{"formula": "TiC", "sg": "Fm-3m, cubic", "case": "oxygen atoms randomly occupying carbon lattice sites, 5.8 per 100 lattice sites, or 12% of the C sites", "xc": "DFT (PBEsol)", "RMS atomic displacement from lattice sites [Å]": 0.04, "largest principal strain against the perfect crystal at equal volume (in any cell, uncertain by up to 2 points) [%]": 0.1}
{"formula": "IrAl", "sg": "Pm-3m, cubic", "case": "atomic site-swapping disorder, long-range order parameter 0.51, where 1 is ordered and 0 random", "xc": "DFT (PBEsol)", "remark": "the lattice partly rebuilt itself on relaxing; a cell changed shape, which a film might not allow; not fully relaxed", "RMS atomic displacement from lattice sites [Å]": 0.39, "largest principal strain against the perfect crystal at equal volume (in any cell, uncertain by up to 2 points) [%]": 10.6}
{"formula": "Co", "sg": "P63/mmc, hexagonal", "case": "phosphorus atoms randomly occupying cobalt lattice sites, 6.2 per 100 lattice sites, begun with parallel moments", "xc": "DFT (PBEsol)", "RMS atomic displacement from lattice sites [Å]": 0.07, "largest principal strain against the perfect crystal at equal volume (in any cell, uncertain by up to 2 points) [%]": 0.5}
{"formula": "Pt2Al3", "sg": "P-3m1, trigonal", "case": "platinum atoms randomly occupying aluminum lattice sites, 6.0 per 100 lattice sites, or 10% of the Al sites", "xc": "DFT (PBEsol)", "RMS atomic displacement from lattice sites [Å]": 0.18, "largest principal strain against the perfect crystal at equal volume (in any cell, uncertain by up to 2 points) [%]": 0.8}
{"formula": "Mo3Si", "sg": "Pm-3n, cubic", "case": "atomic site-swapping disorder, long-range order parameter 0.75, where 1 is ordered and 0 random", "xc": "DFT (PBEsol)", "RMS atomic displacement from lattice sites [Å]": 0.06, "largest principal strain against the perfect crystal at equal volume (in any cell, uncertain by up to 2 points) [%]": 0.2}
{"formula": "NiSi", "sg": "Pnma", "case": "randomly placed Pt atoms on Ni sites, 12.0 per 100 lattice sites, or 24% of the Ni sites", "xc": "DFT (PBEsol)", "RMS atomic displacement from lattice sites [Å]": 0.09, "largest principal strain against the perfect crystal at equal volume (in any cell, uncertain by up to 2 points) [%]": 0.2}
{"formula": "Ta2Si", "sg": "I4/mcm, tetragonal", "case": "random vacancies on the Si sublattice, 6.2 per 100 lattice sites, or 19% of the Si sites", "xc": "DFT (PBEsol)", "RMS atomic displacement from lattice sites [Å]": 0.10, "largest principal strain against the perfect crystal at equal volume (in any cell, uncertain by up to 2 points) [%]": 0.5}
{"formula": "TiN", "sg": "Fm-3m", "case": "randomly placed Al atoms on Ti sites, 2.9 per 100 lattice sites, or 6% of the Ti sites", "xc": "DFT (PBEsol)", "RMS atomic displacement from lattice sites [Å]": 0.03, "largest principal strain against the perfect crystal at equal volume (in any cell, uncertain by up to 2 points) [%]": 0.2}
{"formula": "TaN", "sg": "P-6m2", "case": "randomly placed Ta vacancies, 2.9 per 100 lattice sites, or 6% of the Ta sites", "xc": "DFT (PBEsol)", "RMS atomic displacement from lattice sites [Å]": 0.06, "largest principal strain against the perfect crystal at equal volume (in any cell, uncertain by up to 2 points) [%]": 1.0}
{"formula": "Mo", "sg": "Im-3m, cubic", "case": "O atoms dispersed at random in the lattice interstices, 3.0 per 100 lattice sites", "xc": "DFT (PBEsol)", "RMS atomic displacement from lattice sites [Å]": 0.11, "largest principal strain against the perfect crystal at equal volume (in any cell, uncertain by up to 2 points) [%]": 0.6, "average number of Mo neighbors per interstitial atom": 5.7}
{"formula": "CuAl2", "sg": "I4/mcm, tetragonal", "case": "C atoms dispersed at random in the lattice interstices, 2.9 per 100 lattice sites", "xc": "DFT (PBEsol)", "RMS atomic displacement from lattice sites [Å]": 0.08, "largest principal strain against the perfect crystal at equal volume (in any cell, uncertain by up to 2 points) [%]": 0.5, "average number of Al neighbors per interstitial atom": 4.1}
{"formula": "IrSi", "sg": "Pnma, orthorhombic", "case": "silicon atoms randomly occupying iridium lattice sites, 12.0 per 100 lattice sites, or 24% of the Ir sites", "xc": "DFT (PBEsol)", "remark": "part may come from the host's own distortion; a cell changed shape, which a film might not allow", "RMS atomic displacement from lattice sites [Å]": 0.30, "largest principal strain against the perfect crystal at equal volume (in any cell, uncertain by up to 2 points) [%]": 12.0}
{"formula": "PtSi", "sg": "Pnma", "case": "randomly placed Pt vacancies, 12.0 per 100 lattice sites, or 24% of the Pt sites", "xc": "DFT (PBEsol)", "remark": "the perfect host distorts too; part may come from the host's own distortion; a cell changed shape, which a film might not allow", "RMS atomic displacement from lattice sites [Å]": 0.28, "largest principal strain against the perfect crystal at equal volume (in any cell, uncertain by up to 2 points) [%]": 4.2}
{"formula": "Al3Nb", "sg": "I4/mmm, tetragonal", "case": "O atoms dispersed at random in the lattice interstices, D022 structure, 6.2 per 100 lattice sites", "xc": "DFT (PBEsol)", "RMS atomic displacement from lattice sites [Å]": 0.09, "largest principal strain against the perfect crystal at equal volume (in any cell, uncertain by up to 2 points) [%]": 1.4, "average number of Al neighbors per interstitial atom": 4.1, "average number of Nb neighbors per interstitial atom": 1}
{"formula": "HfAl", "sg": "Cmcm, orthorhombic", "case": "atomic site-swapping disorder, long-range order parameter 0.75, where 1 is ordered and 0 random", "xc": "DFT (PBEsol)", "remark": "a cell changed shape, which a film might not allow", "RMS atomic displacement from lattice sites [Å]": 0.18, "largest principal strain against the perfect crystal at equal volume (in any cell, uncertain by up to 2 points) [%]": 4.2}
{"formula": "Pd2Si", "sg": "P-62m, hexagonal", "case": "random vacancies on the Si sublattice, 12.2 per 100 lattice sites, or 37% of the Si sites", "xc": "DFT (PBEsol)", "remark": "part may come from the host's own distortion; the lattice partly rebuilt itself on relaxing; a cell changed shape, which a film might not allow", "RMS atomic displacement from lattice sites [Å]": 0.70, "largest principal strain against the perfect crystal at equal volume (in any cell, uncertain by up to 2 points) [%]": 11.1}
{"formula": "Ta2N", "sg": "P-3m1, trigonal", "case": "aluminum atoms randomly occupying tantalum lattice sites, 12.1 per 100 lattice sites, or 18% of the Ta sites", "xc": "DFT (PBEsol)", "RMS atomic displacement from lattice sites [Å]": 0.07, "largest principal strain against the perfect crystal at equal volume (in any cell, uncertain by up to 2 points) [%]": 2.0}
{"formula": "WSi2", "sg": "I4/mmm, tetragonal", "case": "boron atoms randomly occupying silicon lattice sites, 12.2 per 100 lattice sites, or 18% of the Si sites", "xc": "DFT (PBEsol)", "RMS atomic displacement from lattice sites [Å]": 0.09, "largest principal strain against the perfect crystal at equal volume (in any cell, uncertain by up to 2 points) [%]": 1.3}
{"formula": "RhAl", "sg": "Pm-3m, cubic", "case": "O atoms dispersed at random in the lattice interstices, 2.8 per 100 lattice sites", "xc": "DFT (PBEsol)", "RMS atomic displacement from lattice sites [Å]": 0.11, "largest principal strain against the perfect crystal at equal volume (in any cell, uncertain by up to 2 points) [%]": 1.1, "average number of Al neighbors per interstitial atom": 2, "average number of Rh neighbors per interstitial atom": 1.8}
{"formula": "Al3Sc", "sg": "Pm-3m, cubic", "case": "H atoms dispersed at random in the lattice interstices, 2.9 per 100 lattice sites, begun on the site that a DFT search chose", "xc": "DFT (PBEsol)", "remark": "the interstitials may not be on their most stable site", "RMS atomic displacement from lattice sites [Å]": 0.04, "largest principal strain against the perfect crystal at equal volume (in any cell, uncertain by up to 2 points) [%]": 0.2, "average number of Al neighbors per interstitial atom": 2, "average number of Sc neighbors per interstitial atom": 2}
{"formula": "W2N", "sg": "I41/amd, tetragonal", "case": "oxygen atoms randomly occupying nitrogen lattice sites, 3.1 per 100 lattice sites, or 9% of the N sites", "xc": "DFT (PBEsol)", "RMS atomic displacement from lattice sites [Å]": 0.06, "largest principal strain against the perfect crystal at equal volume (in any cell, uncertain by up to 2 points) [%]": 0.5}
{"formula": "Ni2Si", "sg": "Pnma, orthorhombic", "case": "random vacancies on the Ni sublattice, 3.1 per 100 lattice sites, or 5% of the Ni sites", "xc": "DFT (PBEsol)", "RMS atomic displacement from lattice sites [Å]": 0.06, "largest principal strain against the perfect crystal at equal volume (in any cell, uncertain by up to 2 points) [%]": 0.5}
{"formula": "MoSi2", "sg": "I4/mmm, tetragonal", "case": "germanium atoms randomly occupying silicon lattice sites, 3.2 per 100 lattice sites, or 5% of the Si sites", "xc": "DFT (PBEsol)", "RMS atomic displacement from lattice sites [Å]": 0.02, "largest principal strain against the perfect crystal at equal volume (in any cell, uncertain by up to 2 points) [%]": 0.1}
{"formula": "Ti3Al", "sg": "P63/mmc, hexagonal", "case": "atomic site-swapping disorder, long-range order parameter 0.75, where 1 is ordered and 0 random", "xc": "DFT (PBEsol)", "RMS atomic displacement from lattice sites [Å]": 0.05, "largest principal strain against the perfect crystal at equal volume (in any cell, uncertain by up to 2 points) [%]": 0.5}